Simulation summary

Cu₃PdBr₈ (C2/m, monoclinic) by r²SCAN+U+rVV10 → nearest-neighbour bond length d(Cu–Br) 2.42 Å, nearest-neighbour bond length d(Pd–Br) 2.44 Å
K₃BiTa₂O₉ (P-3m1, trigonal) by r2SCAN → electron effective mass mn* (density of states) 0.75 mₑ, electron effective density of states (Nc) at 300 K 1.6e+19 cm⁻³, energy offset of the second conduction band from the first 2.42 eV, mh 2.0 mₑ, DOS effective mass m*_DOS (holes) 7.7 mₑ, effective density of states in the valence band at 300 K 5.4e+20 cm⁻³
SrCu₂Se₂ (Fddd, orthorhombic) by r²SCAN+SOC → valence-band spin splitting 0.00 meV, valence-band spin-splitting coefficient α 0.00 eV Å, spin splitting of the conduction band 0.00 meV, spin-splitting strength α in the conduction band 0.00 eV Å
Rb₂KGaAs₂ (Ibam, orthorhombic) by r²SCAN+rVV10 → zz component of the Rb electric-field-gradient tensor in its principal axis system -6.10 ×10²¹ V/m², EFG asymmetry (Rb) 0.55, Rb NQCC (absolute value) 19.7 MHz, position of the highest-frequency peak in the rubidium NQR spectrum 10.3 MHz, zz component of the K electric-field-gradient tensor in its principal axis system -3.58 ×10²¹ V/m², EFG asymmetry (K) 0.55
K₄Ta₂S₁₁ (P-1, triclinic) by r²SCAN+rVV10 → hole eff. mass (9° from a) 5.1 mₑ, hole effective mass mh* at 7° from the b* axis 7.0 mₑ, mh* (8° from c) 13 mₑ
BaSb₂Te₄ (Fdd2, orthorhombic) by r²SCAN+rVV10 → conduction-band effective mass 0.74 mₑ
LaSe₃ (Cmcm, orthorhombic) by r²SCAN+rVV10 → average Bader charge of La 1.77 e, average Bader charge of Se -0.59 e
Gd₃Ru (Pnma, orthorhombic), 99Ru Mössbauer spectroscopy by r2SCAN → isomeric shift of ruthenium referred to Ru metal 0.28 mm/s, quadrupole coupling eQV_zz at the Ru site 0.46 mm/s, zz component of the Ru electric-field-gradient tensor in its principal axis system 5.90 ×10²¹ V/m², EFG asymmetry (Ru) 0.73
Ba₃Hg₁₀In (Immm, orthorhombic) by r2SCAN → In 5p orbital occupancy per atom 3.0, In 5p-band center vs. EF (occupied states) -2.52 eV
quadruple perovskite NaCu₃Ru₄O₁₂ by r²SCAN+U → absorption cross section per particle volume (C_abs/V) for a small sphere immersed in water, 400 to 700 nm 14 μm²/μm³, absorption cross section per particle volume (C_abs/V) for a small sphere immersed in water, 700 to 1350 nm 14 μm²/μm³
Pb₇Fe₇F₃₄ (P-1, triclinic) by r²SCAN+U → energy separation to the next valence band of the same spin 2.22 eV, magnitude of the VBM offset between spin channels 2.00 eV
C3H6CdO6 (C2/c) by r2SCAN → r²SCAN bandgap excluding SOC 4.77 eV
Cs3La2YSe6 (C2/m) by r²SCAN+rVV10 → E(VB) − E(VB−1) 0.00 eV
KBiMn2Cl8 (P-1) by r²SCAN+U+rVV10 → absolute value of the spin moment μS at the Mn site (SOC included) 4.42 Bohr magnetons
Pt3AlSi5 (C2/c) by r2SCAN → average Bader volume per Pt atom 25.1 Å³, average Bader volume per Al atom 5.5 Å³, average Bader volume per Si atom 12.6 Å³
Fe₅Pt₄ (I4/mmm, tetragonal) by r2SCAN → free-carrier plasma energy without interband screening 5.65 eV, minimum unscreened plasma energy over polarizations 5.41 eV, −ε′/ε″ (633 nm) 0.11, solar energy absorption of an opaque layer 35 %, light transmittance τv of a 10 nm layer 17 %, hyperbolic bandwidth 0.00 eV